{"formula": "Ti3Zr2N5", "sg": "R-3m", "case": "at 1.5 GPa", "xc": "GGA-PBEsol", "volume [A^3/atom]": 10.3}
{"formula": "GaAlAs2", "sg": "P3m1", "case": "-2.4% biaxial strain in the (0001) plane", "xc": "PBE+D3(BJ)", "remark": "without LO-TO splitting", "highest optical phonon frequency at Γ [1/cm]": 375}
{"formula": "AlNi12Co10C6", "sg": "Fm-3m", "xc": "GGA-PBE", "calculated lowest unoccupied minus highest occupied band energy on the Brillouin-zone sampling grid (can exceed the band gap, 0 if smaller than 0.1 eV) [eV]": 0.00}
{"formula": "AlTa", "sg": "P4/mmm", "case": "+2% uniaxial deformation along [001], cell otherwise fixed", "xc": "revPBE", "remark": "doubtful", "average DOS within approximately ±0.2 eV of the Fermi level [states/eV per atom]": 0.348}